DFT results

Q: What does r2SCAN give for an O vacancy (charge +1; the missing O was bonded to 1 In, 1 Ga and 1 Zn; nearest metals In at 2.0 Å, Zn at 2.0 Å, Ga at 2.6 Å, Ga at 3.2 Å and In at 3.8 Å) in non-crystalline InGaZnO4 formed by cooling at 3 kelvin per picosecond (remark: not checked against measurements; a learned potential made the glass; it may ionize in a larger cell; this form is never the stable one in HSE06)?
A: The square root of the second central moment of the full EPR spectrum due to In, Ga and H hyperfine interactions is 540.6 mT, the standard deviation σ of the entire In, Ga and H hyperfine pattern in ESR after removing the nucleus with the largest contribution is 24.1 mT and the effective fraction of the ~170-atom cell over which the spin is delocalised (participation ratio) is 0.034.